PBEsol run on Heusler DyAg₂In finished: crystallographic density Dx = 10.13 g/cm³, signed distance to the hull of all other phases (positive above) = -39 meV/atom, DOS at the Fermi level = 0.34 per eV per atom